Computed values

| compound | symmetry | case | theory | polaron stabilization energy [eV] | trap level above the valence band edge [eV] | lattice deformation energy [eV] |
|---|---|---|---|---|---|---|
| BaS₂O₇ | No. 2 | self-trapped hole | r²SCAN | 1.37 | 3.38 | 2.01 |